Within MS-B86bl, a neutral Ag vacancy in BaAg₂Al₂ (I4/mmm) (25-atom host supercell, chemical potentials taken from the elemental phases) (remark: doubtful: it includes the strain energy of another functional's geometry) is found to have a formation energy of 1.02 eV.

A neutral Au vacancy in HfAuAg (I4mm) (27-atom host supercell, chemical potentials taken from the elemental phases) was studied in HSE06 (remark: doubtful: it includes the strain energy of another functional's geometry), where its formation energy equals 2.01 eV.

Within r2SCAN+D4, a neutral S vacancy (next to 2 Bi and 1 La) in Rb₂LaBiS₄ (P2/m) (32-atom host supercell, chemical potentials taken from the elemental phases) is found to have a formation energy of 3.15 eV.

Within LDA, a neutral Ga vacancy (next to 1 N) in Ga₅NAs₄ (Imm2) (30-atom host supercell, chemical potentials taken from the elemental phases) (remark: doubtful: it includes the strain energy of another functional's geometry) is found to have a formation energy of 3.27 eV.

A neutral Hf vacancy in Hf2ZnC (R-3m) (28-atom cell, from the pure elements) was studied in HSE06 (remark: doubtful: it includes the strain energy of another functional's geometry), where its formation energy equals 5.17 eV.

A neutral Ni vacancy (8-fold site) in Ni₃Si₄ (P1̄) (nickel-rich, 35 atoms/cell) was studied in HSE06 (remark: doubtful: it includes the strain energy of another functional's geometry), where its formation energy equals 2.43 eV.

Within LDA, a neutral I-on-Te antisite defect in HfTeHI (R3m) (28-atom host supercell, chemical potentials taken from the elemental phases) (remark: doubtful: it includes the strain energy of another functional's geometry) is found to have a formation energy of 0.31 eV.

Within GGA-PBEsol, a neutral Sb vacancy (site 4 of 6) in In₄GaAlSb₆ (P3m1) (36-atom host supercell, chemical potentials taken from the elemental phases) (remark: doubtful) is found to have a formation energy of 2.35 eV.